{"compound": "BaSrNI", "space_group": "P-6m2", "method": "DFT (PBEsol)", "Voigt–Reuss–Hill shear modulus [GPa]": 22.54, "VRH-averaged elastic modulus E [GPa]": 57.61, "elastic constant C11 [GPa]": 71.25, "elastic constant C12 [GPa]": 30.89, "elastic constant C13 [GPa]": 25.35}
{"compound": "Ti3Mo", "space_group": "P4/nmm", "method": "MACE-MPA-0 (machine-learned potential)", "remark": "doubtful: the cell is unstable against strain in DFT", "Voigt–Reuss–Hill shear modulus [GPa]": 24.54, "VRH-averaged elastic modulus E [GPa]": 67.63, "elastic constant C11 [GPa]": 143.2, "elastic constant C12 [GPa]": 64.69, "elastic constant C13 [GPa]": 73.92, "elastic constant C33 [GPa]": 122.4}